Q: What does DFT-r2SCAN give for the Co2Al (11-20) surface [P-3m1] (5.9-Å-thick slab) (remark: doubtful: it includes the strain energy of another functional's geometry)?
A: The surface energy is 2.3 J/m2.

Q: What does DFT-PBEsol give for the (10-10) surface of PtCu5 [P-3m1] (6.8 Å film)?
A: The surface energy is 1.9 J/m2.

Task: estimate the DFT-PBE result for the KSbO3 (11-20) surface [R-3] (8.2-Å-thick slab).
Answer: surface energy 0.6 J/m2

Q: What does DFT (LDA) give for LiSe [P63/mmc]?
A: The ΔHf is -0.9 eV per atom.

Task: estimate the DFT-PBE result for a neutral vacant Bi site (Va_Bi) in a sheet of BiSbSeTe2 (35 atoms/cell).
Answer: height difference Δz between the highest and lowest atoms 7.219 Å, average outward displacement of the defect's nearest neighbors -0.227 Å and maximum host-atom displacement 0.585 Å

Q: What does DFT-HSE06 give for the K2PdAs2 (100) surface [Cmcm] (6.6-Å-thick slab)?
A: The theoretical bandgap is 1.3 eV.

Q: What does PBEsol+D3 give for the (010) surface of CaMgC4 [Cm] (7.4 Å film)?
A: The CBM depth below vacuum is 3.3 eV.

Q: What does DFT-PBE give for a Pb-for-Al substitution (Pb_Al) in MgZnAl4O8 [I-4m2] (1/8 substitution)?
A: The cell length a is 5.918 Å, the c is 8.327 Å, the avg. dopant–NN distance (6 neighbors) is 2.275 Å and the relative change in volume per atom is 6.833 %.

Q: What does DFT-r2SCAN give for ZrHfSi2 [P21/m] (remark: doubtful: it includes the strain energy of another functional's geometry)?
A: The ΔHf is -0.9 eV per atom.

Q: What does DFT-PBE give for a N-for-P substitution (N_P) (site 1 of 2) in Ga3PAs2 [P3m1] (1/6 substitution)?
A: The theoretical HOMO-LUMO energy gap ΔEHL is 0.000 eV.

Q: What does DFT-r2SCAN give for an Ag-for-Zn substitution (Ag_Zn) (site 2 of 3) in 6H-ZnS (1/18 substitution) (remark: doubtful)?
A: The net spin magnetic moment per cell is 0.123 Bohr magnetons and the largest single-site spin moment (m_max) is 0.022 Bohr magnetons.

Task: estimate the DFT-PBEsol result for the (010) surface of NiP [Pbca] (6.9 Å film).
Answer: electronic DOS in a window of about ±0.4 eV centered on the Fermi energy 0.469 states/eV per atom

Q: What does DFT-r2SCAN give for a neutral H interstitial in wurtzite AlAs [P63mc] (36-atom cell, Al-rich) (remark: doubtful: it includes the strain energy of another functional's geometry)?
A: The defect formation energy is 2.1 eV.

Task: estimate the DFT-r2SCAN result for Hf2TaTiSi8 [Pm] (remark: doubtful: it includes the strain energy of another functional's geometry).
Answer: ΔHf -0.5 eV per atom

Q: What does DFT-r2SCAN give for Br substituting for Te (3-fold site) in a sheet of Sb2Te3 (1 in 21) (remark: doubtful)?
A: The E_vac − EF is 4.1 eV.

Task: estimate the PET-OMat-S+D3(BJ) (machine-learned potential) result for a sheet of Sn2GeSe6 [C2/m] (1 ML).
Answer: ΔHf -0.2 eV per atom